According to hybrid DFT (HSE06), monoclinic BiYLi2I6 (space group P21/m) has a calculated band gap Eg of 1.68 eV.
According to DD-RSH-CAM with spin-orbit coupling, Ca2AsCl (space group R-3m) has a calculated band gap Eg of 2.53 eV.
According to DFT (r2SCAN), monoclinic Zn2LiBO4 (space group Pc) has a calculated band gap Eg of 3.45 eV.
At the GW (G0W0 from r2SCAN) level, MgIn2Se4 (space group P21/m) (start: r²SCAN) shows a calculated band gap Eg of 2.22 eV.
At the DFT (r2SCAN) level, cubic MnBaO3 shows a calculated band gap Eg of 0.78 eV.
According to hybrid DFT (HSE06), rhombohedral BiAg3S2Br2 (space group R-3m) has a calculated band gap Eg of 1.20 eV.
According to DD-r2SCANH with spin-orbit coupling, tetragonal Cs2SrO4 (space group I-42d) has a calculated band gap Eg of 6.00 eV.
According to r2SCAN+rVV10, rhombohedral NiO2 (space group R-3m) has a calculated band gap Eg of 1.33 eV.